Computed values

1. Hf1 Se6 Sn1 Zr1 (space group No. 156), antimony at the selenium position (site 1 of 6), 1 in 24: HSE largest atomic spin magnetic moment 0.241 Bohr magnetons
2. Hf3S5Se (space group P3m1), neutral Hf interstitial, 36-atom cell: LDA largest atomic spin magnetic moment 0.001 Bohr magnetons
3. Al1 Ga2 N6 Sc3 (space group No. 156), zinc at the gallium position (site 1 of 2), 1 in 6: GGA-PBE largest atomic spin magnetic moment 0.176 Bohr magnetons
4. Ga2 In2 Se3 Te1 (space group No. 156), neutral indium-on-tellurium antisite, 32-atom cell: optB86b-vdW largest atomic spin magnetic moment 0.061 Bohr magnetons